First-principles data

According to HSE06 on r²SCAN geometries, an O atom (bonded to 2 Ga and 1 Zn; 3.03 Å from the defect) at interstitial H (charge -1; as H on metal; nearest metals Ga at 1.6 Å, Zn at 2.1 Å, Ga at 2.9 Å, Zn at 3.0 Å and Zn at 3.3 Å) in amorphous Ga-Zn mixed oxide with a molar Ga-to-Zn ratio of 1:1 (remark: such values missed their lab check; a learned potential made the glass; usually not the lowest form at this charge) has a C_Q (e²qQ/h) of ¹⁷O of 5.19 MHz. According to r²SCAN on r²SCAN+rVV10 geometries, a C atom (in CH2O; bonded to 2 H and O, and to Al of the surface) of the adsorbed product of the step OMe* → H2C=O* + H* (earlier: OMe is adsorbed alone) on pristine Al(111) (coverage 0.91 per nm²) (remark: the product may have lower forms) has a Bader charge on C in the ground state of -0.22 e, a final-state partial charge on C from Bader analysis, including the charge of the core hole of -0.84 e and a ΔN_Bader of the adsorbate (core-hole state minus ground state, overestimates charge transfer) of 0.46. At the HSE06 ΔSCF on r²SCAN+rVV10 geometries level, an F atom (bonded to Ta; F-Ta 1.84 Å) of intact adsorbed TaF5 on amorphous SiO2 bearing 4.1 OH groups per square nanometer (coverage 0.69 per nm²) (remark: not checked against measurements; one small patch, and a learned potential made the glass; the surface is metastable, as it has a lower form) shows a F 1s chemical shift referenced to gas-phase TaF5, mean of 5 F bonded to Ta of -1.03 eV. At the harmonic transition-state theory on rev-vdW-DF2 level, the reaction Ru(CH3)Cp(CO)2* → Ru(CH3)(CO)2* + (Cp)* on Ru(0001) precovered with 7.5 NH per nm² (1.59 nm² cell) (remark: this method missed its lab check on clean surfaces' barriers; the layer has a lower arrangement that the search missed; DFT didn't follow the whole path; an earlier saddle may be higher; may be too fast, as any rise to the separated fragments isn't counted) shows a log10 of the forward rate coefficient in s⁻¹ at 200 °C of -4.5, a log10 of the forward rate coefficient in s⁻¹ at 300 °C of -1.5, a log10 of the forward rate coefficient in s⁻¹ at 400 °C of 0.7 and a log10(sr) at 300 °C, with sr the reactive sticking coefficient without blocking by the layer of -1.7. According to rev-vdW-DF2, the reaction Ni(tmeda)(CH3)Cl* → Ni(tmeda)Cl* + CH3* on Al-terminated Ni2Al3(10-11) (tmeda: tetramethylethylenediamine) (remark: this method missed its lab check; a bond is so stretched that an adsorbate may be little more than its pieces) has an Ea from the adsorbed reactant of 0.32 eV. According to DFT-r2SCAN, interstitial H near the SiO2/Al0.25Ga0.75N interfaces on both polar faces (3.6 Å into the amorphous SiO2 from interface 2, the N face, (000-1), of Al0.25Ga0.75N against SiO2, bonded to 1 O at charge +1, bonded to 1 Ga at charge -1) (remark: one site in one model; includes a wider rearrangement of the stack; the same calculation in HSE06 missed its lab check) has a (+1/-1) charge transition level above the VBM of Al0.25Ga0.75N of 2.63 eV. At the HSE06 on r²SCAN geometries level, an O atom (bonded to 4 Zn at 1.90 to 2.10 Å) in amorphous oxide with a metal composition of In:Ga:Zn = 2:1:3 (defect-free, quenched sample 4) (remark: such values missed their lab check; a learned potential made the glass) shows a C_Q (e²qQ/h) of ¹⁷O of 4.31 MHz. At the DD-RSH-CAM level, a sodium-on-zinc substitution in ordered Mg0.5Zn0.5Se in P-4m2, #115 (an ordered alloy) (remark: a charge may not be stable; a lower state may be missing; a further charge may be stable; this method missed its lab check) shows a highest stable charge q of 2 e. According to r²SCAN with half a core hole, an O atom (neighbours Zn at 1.96 Å (which has 4 O), In at 2.09 Å (4 O), In at 2.14 Å (6 O), Zn at 2.22 Å (5 O)) in amorphous In-Zn mixed oxide with a molar In-to-Zn ratio of 1:1 (defect-free, quenched sample 5, 1 eV broadening, energy scale calibrated to ZnO's measured peak) (remark: such values missed their lab check; a learned potential made the glass) has an energy of the 5th of 5 peaks in the oxygen K-edge X-ray absorption spectrum of 545.6 eV. At the r²SCAN+rVV10 on r²SCAN geometries level, one impact of a neutral 15 eV Ar atom on reconstructed a-Al2O3 surface with F (incident along the normal, aimed at a point 0.1 Å from the highest Al atom, on a line that passes 0.84 Å from F 1.3 Å above the top and 0.10 Å from Al at the top, slab at 0 K) (remark: not checked against measurements; one trajectory, not a mean; a learned potential made the glass) shows a permanent energy change of the relaxed substrate and any sputtered or scattered species at rest, referenced to the unbombarded substrate and free projectile of 1.34 eV. According to DFT-PBEsol, polar orthorhombic (Pca21) HfO2 with Y on 6.25% of the cation sites and compensating vacancies on 1.56% of the O sites ((111) film at -1% biaxial strain, one quasi-random Hf30Y2O63 cell, uniform polarization reversal with the polar and spacer layers swapping roles) (remark: not checked against measurements) has an energy barrier for polarization reversal of 61.7 meV per formula unit, a total energy change on polarization reversal with the dopant configuration frozen of 17.9 meV per formula unit and a spontaneous polarization Ps (half the switched charge along c) of 51.9 μC/cm2. According to harmonic transition-state theory on r²SCAN+rVV10//rev-vdW-DF2, the reaction AlH3(N(CH3)3)* → AlH3* + N(CH3)3* on Al/Ni-terminated NiAl(110) precovered with 2.4 dmap per nm² (1.64 nm² cell, dmap: 1-dimethylamino-2-propoxide) (remark: the same calculation in rev-vdW-DF2 missed its lab check on clean surfaces' barriers; the layer has a lower arrangement that the search missed; the barrier may be far too high, as the path may not begin at the reactant's lowest pose; may be too fast, as any rise to the separated fragments isn't counted) has a log10 of the forward rate coefficient in s⁻¹ at 200 °C of 4.7, a log10 of the forward rate coefficient in s⁻¹ at 300 °C of 6.1 and a log10 of the forward rate coefficient in s⁻¹ at 400 °C of 7.1.